Simulation summary

second intermediate formed during Si–N scission of the Si3N4 model cluster Si(NH₂)₃-NHSiH₃ by H₂PO₄⁻ in water, 3 further explicit waters, etchant at 1 mol/L, associative path; at this point: adduct; B3LYP-D4/C-PCM; Si-N bond distance (bond to the leaving group) 1.997 Å; new-bond length d(Si–O) 1.667 Å; bond angle between the newly attached and departing groups 85 °
the first transition state in the aqueous cleavage of the Si-N bond of Si(NHSiH3)3-NH2 (a cluster model of silicon nitride) by H3PO4, 3 further explicit waters, etchant at 1 mol/L, associative path; at this point: Si-O forms; B3LYP-D4/C-PCM; Si-N bond distance (bond to the leaving group) 1.884 Å; imaginary-mode frequency ν_i (magnitude) 36 cm^-1; bond-forming Si–O distance 2.875 Å; ∠(incoming group···central atom–leaving group) 172 °